Compound & Symmetry & System & Theory & Result \\
\hline
SbSiTe₃ & R3̄, No. 148 & point defect I_Te, under the most favorable growth conditions for the defect & r²SCAN+rVV10 with HSE06 band edges & formation energy with Fermi level at valence band top (charge +1) 0.84 eV; formation energy with Fermi level at valence band top (charge -1) 2.51 eV \\
Ge₃O₄ & Pbam, No. 55 & (010) surface, Ge termination above O and O & r2SCAN & outer atoms move out from slab middle (Ge) -0.20 Å \\